Simulation summary

Calculations on a free-standing (-111) slab of monoclinic (P21/c) ZrO2 with 2 cation layers (bare slab, in-plane cell relaxed, areas from the unrelaxed cell) with one-shot HSE06 on r2SCAN+rVV10 orbitals and geometries (remark: not checked against measurements) yield a surface energy (mean of both faces) of 0.94 J/m² and an energy relative to the bulk monoclinic (P21/c) phase of 647.4 meV per cation. With r2SCAN+rVV10, we obtain for a slab model of the tetragonal HfO2 (112) surface (P42/nmc, free-standing, 3 cation layers) (orientation given in the axes of a 3.6 × 3.6 × 5.2 Å cell, both faces clean, constrained to its original symmetry) (remark: not checked against measurements; keeps its phase only while its symmetry is held) a surface energy (mean of both faces) of 2.23 J/m², an energy relative to the bulk monoclinic (P21/c) phase of 1814.1 meV per cation, an energy above the lowest structure found for this film of 282 meV per cation and a magnitude of the difference between its faces' vacuum levels of 0.00 eV.